AgYSTe (P21, monoclinic) by r²SCAN => electron effective mass m* 0.46 m_0
PbHf2C MAX phase (11-20), slab thickness = 8.3 Å by GGA-PBEsol => mean density of states in a window of roughly ±0.2 eV centred on EF 0.477 states/eV per atom
intermetallic Pt4Cu3Sn (100) (I4/mmm, tetragonal), slab thickness = 6.0 Å by GGA-PBEsol => calculated bandgap energy 0.00 eV
MoGeO2 (R-3m), (11-20) surface, 5.6 Å film by BLYP => calculated bandgap energy 0.00 eV
Ga3N2P (Imm2), (100) surface, 10.2 Å film by HSE => electron affinity 3.55 eV
yttrium silicide YSi3 (I4/mmm, tetragonal), point defect Ca(Y) (17-fold site), 1/8 substitution by v2-sregTM => mean density of states in a window of roughly ±0.4 eV centred on EF 0.338 states/eV per atom
intermetallic MgZrPdAg (110) (F-43m, cubic), slab thickness = 4.6 Å by r2SCAN+SOC => surface energy σ 1.31 J m⁻²
Pd8In2Bi (Cmmm) by HISS => mean density of states in a window of roughly ±0.4 eV centred on EF 0.191 states/eV per atom
RhCo (C2/m), (001) surface, 8.6 Å film by r²SCAN (remark: doubtful: it includes the strain energy of another functional's geometry) => surface energy σ 2.16 J m⁻²
intermetallic RuIr2NiAl4 (P4mm, tetragonal), neutral point defect V(Ir) (8-fold site), supercell of 32 atoms by TM => mean density of states in a window of roughly ±0.4 eV centred on EF 0.303 states/eV per atom
intermetallic Ru5Pt4 (001) (I4/mmm, tetragonal), slab thickness = 5.7 Å by r²SCAN => mean density of states in a window of roughly ±0.2 eV centred on EF 1.154 states/eV per atom
Ti6CO2 (001) (Pnnm, orthorhombic), slab thickness = 17.8 Å by GGA-PBEsol => mean density of states in a window of roughly ±0.2 eV centred on EF 0.782 states/eV per atom
ordered Hf0.5Ti0.5S2 (C2/m, monoclinic), 2D sheet, 2-layer by r2SCAN+rVV10 => electron affinity 5.75 eV
indium gallium zinc oxide InGaZnO4 (R3m, rhombohedral), point defect Be(Ga), 1/4 substitution by B1WC => calculated widest band gap in the vicinity of the Fermi level 1.499 eV, calculated energy separation between the highest filled and lowest empty states 1.290 eV, net magnetic moment of the simulation cell (spin only) 1 μB, maximum site-projected spin moment 0.655 μB [expt.: undoped InGaZnO4 (R-3m): band gap = 3.5 eV (single crystal)]
intermetallic Mg3Zn2Sn (P4/mmm, tetragonal) by PET-MAD-S 1.6 (machine-learned potential) => formation energy per atom -0.08 eV atom⁻¹
intermetallic BaMg9Al3 (P-1, triclinic), neutral point defect V(Al) (next to 2 Al and 8 Mg), 26-site supercell, all Δμ = 0 relative to the elemental phases by HSE (remark: doubtful: it includes the strain energy of another functional's geometry) => defect formation enthalpy ΔHf 0.83 eV
cobalt aluminum silicide Co3Al2Si (P4/mmm, tetragonal) by HSE => mean density of states in a window of roughly ±0.4 eV centred on EF 0.249 states/eV per atom, spin polarization near the Fermi level 13.27 %, maximum site-projected spin moment 0.863 μB
Li2H8AsPC2O6 (P21, monoclinic) by r2SCAN+D3(BJ) => volume per atom 10.0 Å³/atom
calcium zinc aluminum germanide Ca3ZnAl3Ge2 (P-62m, hexagonal), (10-10) face, slab thickness = 18.1 Å by r²SCAN => mean density of states in a window of roughly ±0.2 eV centred on EF 0.314 states/eV per atom
ordered Ti3In0.5Ga0.5O (Amm2, orthorhombic) by MACE-MPA-0 (machine-learned potential) => volume per atom 14.2 Å³/atom
Mo2S2SeTe, As substituting for S (site 2 of 2) in a sheet, 12.5% As by HISS (remark: doubtful) => ionization potential (IP) 5.57 eV
iron cobalt palladium phosphide FeCoPd2P2 (P-4m2, tetragonal) by r²SCAN => incompressibility 192 GPa
FrSnBr3 (Pm-3m) by HSE => calculated widest band gap in the vicinity of the Fermi level 1.196 eV, calculated energy separation between the highest filled and lowest empty states 1.196 eV
Ga4AlP3Sb2 (Cm), (010) surface, 4.0 Å film by optPBE-vdW => electron affinity 3.79 eV